Calculated properties

## Pt5Cu [Pm]
DFT-r2SCAN results
a: 2.727 Å
unit-cell parameter b: 4.616 Å
cell length c: 7.220 Å
crystal density: 19.32 g/cm^3
average nearest-neighbor distance ⟨dNN⟩: 2.683 Å
average distance between Cu and its 12 nearest neighbours: 2.734 Å

## Fe2Al3Si [Fd-3m, No. 227], As_{Al} center, 1 out of 12
DFT-r2SCAN results
a: 10.69 Å
average distance from the dopant site to its 14 nearest neighbors: 2.779 Å
per-atom volume change ΔV/V0: 0.656 %

## BaYCuSe3 [Cmcm, No. 63], Cs_{Ba} center, 1 out of 6
DFT-r2SCAN results
a: 4.154 Å
unit-cell parameter b: 14.25 Å
cell length c: 10.68 Å
average distance from the dopant site to its 6 nearest neighbors: 3.423 Å
per-atom volume change ΔV/V0: 1.541 %

## copper germanium telluride (Cu2GeTe3) [Cc, No. 9], Pb_{Ge} center, 1 out of 6
DFT-r2SCAN results
a: 7.366 Å
unit-cell parameter b: 12.75 Å
cell length c: 7.399 Å
average distance from the dopant site to its 4 nearest neighbors: 2.912 Å
per-atom volume change ΔV/V0: 1.800 %

## MgPd14In [P4/mmm, No. 123]
DFT-r2SCAN results
a: 5.546 Å
cell length c: 7.928 Å

## Sr2Sc2O5 [C2/m, No. 12]
DFT-HSE06 results
a: 11.53 Å
unit-cell parameter b: 4.126 Å
cell length c: 6.097 Å
crystal density: 4.299 g/cm^3
average nearest-neighbor distance ⟨dNN⟩: 2.109 Å
cell angle beta (conventional cell): 113.2 deg

## post-titanite CaGe2O5, Se_{O} center (site 4 of 4), 1 out of 20
DFT-HSE06 results
a: 7.496 Å
unit-cell parameter b: 8.441 Å
cell length c: 5.829 Å
average distance from the dopant site to its 2 nearest neighbors: 2.298 Å
per-atom volume change ΔV/V0: 6.144 %

## Zr2PdNiCu2In2 [P-4m2, No. 115]
DFT-r2SCAN results
a: 4.514 Å
cell length c: 6.461 Å